formula  space group  theory  volumetric mass density [g/cm3]  energy above the convex hull of competing phases [meV atom⁻¹]  cohesive energy [eV atom⁻¹]
Mg₂RhTaO₆  R3, #146  DFT (r2SCAN)  6.63  36  5.90
cesium tetraiodozincate (Cs₂ZnI₄)  P2₁/m, #11  r2SCAN+rVV10  4.42  -10  2.65